formula	space group	method	volume [Å³ per atom]
Cl1 H1 O1 Tl2	P2₁/m	r2SCAN+rVV10	20.7
Cu1 Fe2 Se4	Pban	r2SCAN+rVV10	22.6